With r²SCAN, we obtain for the Mg_Hf–C_O pair in HZO (space group Pc) (polar orthorhombic phase, Hf and Zr in alternate (001) planes, charge -2, on the O site with 2 Hf at 2.04 to 2.14 Å and 1 Zr at 2.17 Å, atom: Mg with 6 O at 1.98 to 2.40 Å and 1 C at 2.21 Å, part of the defect) a Bader charge of Mg (ground state) of 1.69 e.
With r²SCAN, we obtain for interstitial Mg diffusion in tungsten semicarbide (space group P-31m) a Bader charge of Mg (in the lowest state) of 1.56 e, a magnetic moment of Mg (in the lowest state) of 0 μB, a relaxation volume (in the lowest state) of 12.7 Å³, a shortest Mg-C distance (in the lowest state) of 2.25 Å and a shortest Mg-W distance (in the lowest state) of 2.39 Å.